Computed values

At the GGA-PBE level, ScInN2 (No. 166) shows a lowest optical phonon at the zone centre (negative if imaginary) of 124.4 cm⁻¹, a mean electronic relative permittivity of 9.219, a long-wavelength refractive index (mean over directions) of 3.036 and a birefringence (extraordinary less ordinary index) of -0.071.
According to DFT-LDA, MgAg2La (No. 225) (remark: doubtful: it includes the strain energy of another functional's geometry) has an energy of mixing from Mg3La and Ag3La in the Fm-3m structure of -128.0 meV/atom.
At the GGA-PBEsol level, a neutral Cu-on-In antisite in chalcopyrite CuInSe2 (I-42d) (32-atom cell) shows a mean outward shift of the defect site's first shell of neighbours of -0.194 Å and a largest shift of a host atom of 0.200 Å.
At the GGA-PBE level, a (11-20)-oriented GaAlN2 surface (No. 156) (6.3 Å slab) shows an ionization potential of 5.85 eV.
According to r2SCAN meta-GGA, an atomically thin sheet of In4Ga2TeSe5 has an electron affinity of 4.13 eV.
According to vdW-DF-cx, a thin (001)-oriented layer of TiGeSi (~9 Å thick, indexed on the ordered crystal's axes, outermost Ge replaced by V) has a density of states within about 0.2 eV of the Fermi level of 0.933 states/eV per atom.
According to HSE06@PBE, a (100)-oriented Cd3SSe2 surface (No. 119) (6.5 Å slab) has a theoretical band gap of 2.31 eV.
According to MACE-MPA-0+D3(BJ) (machine-learned potential), MgCd3Se2Te2 (No. 6) has a volume of 31.5 Å³/atom.
At the r2SCAN+D3(BJ) level, a (11-20)-oriented InGaPAs surface (No. 160) (10.4 Å slab) shows an ionization potential of 5.29 eV.
According to GGA-PBE, In4SbAs3 (No. 121) has a density of states within about 0.4 eV of the Fermi level of 0.426 states/eV per atom.
According to GGA-PBE, a (001)-oriented Ta2VSi6 surface (No. 21) (19.6 Å slab) has a work function of 4.04 eV.
According to rVV10, an atomically thin sheet of Ge2SSe (No. 26) (N = 4 layers) has a hole mass (harmonic mean over directions) of 0.587 m_e.
According to SevenNet-0 (machine-learned potential), CoRuAl2 (P4/mmm) has a volume of 12.7 Å³/atom.
According to PET-OMat-S (machine-learned potential), Ag2Cu3NiSn2 (Amm2) has a bulk modulus of 97 GPa.
At the DFT-LDA level, Ag5AuIn2 (No. 21) (remark: doubtful: it includes the strain energy of another functional's geometry) shows an energy of mixing from Au3In and Ag3In in the I4/mmm structure of -14.71 meV/atom.
At the GGA-PBE level, Sb substituting for Sn in Pt6GaSn (P4/mmm) (1 in 4) (remark: doubtful) shows a density of states within about 0.4 eV of the Fermi level of 0.424 states/eV per atom.
At the GGA-PBE level, a (001)-oriented rock-salt cadmium sulfide surface (No. 225) (8.1 Å slab) (remark: doubtful: it includes the strain energy of another functional's geometry) shows a surface energy of 0.21 J/m2.
According to GGA-PBEsol, a (100)-oriented Zr2Ni2In surface (No. 127) (10.7 Å slab) has a density of states within about 0.2 eV of the Fermi level of 0.916 states/eV per atom.
At the GGA-PBEsol level, rock-salt HfN (Fm-3m) shows a lattice constant a of 4.507 Å, a density of 13.97 g/cm³, a mean distance to the nearest neighbour of 2.253 Å and a shortest distance between two atoms of 2.253 Å. Experimentally, HfN (Fm-3m) has a = 4.52 Å (fcc) and a density of 13.9 g/cm³ (cubic).
According to GGA-PBEsol, Er at the Ti position (Er_Ti) in titanium dioxide (TiO2) (No. 180) (sublattice concentration 1/9) has a substitution energy of 2.45 eV.
At the GGA-PBE level, the (10-10) surface plane of indium (In) (No. 194) (14.5 Å slab) (remark: doubtful: it includes the strain energy of another functional's geometry) shows a surface energy of 0.29 J/m2. Experiment gives In (I4/mmm) a mean surface energy of 0.63 J/m² (generally measured just below the melting point).
At the GGA-PBE level, the (100) surface plane of hafnium germanate (HfGeO4) (No. 65) (12.9 Å slab) (remark: doubtful: it includes the strain energy of another functional's geometry) shows a surface energy of 0.74 J/m2.
According to GGA-PBEsol, a (110)-oriented PbSi5 surface (No. 12) (3.9 Å slab) has a surface energy of 0.79 J/m2.
According to GGA-PBEsol, the (001) surface plane of yttrium phosphide (YP) (No. 225) (5.6 Å slab) has a theoretical band gap of 0.00 eV. Measurements on bulk YP (Fm-3m) find a band gap of 1.0 eV.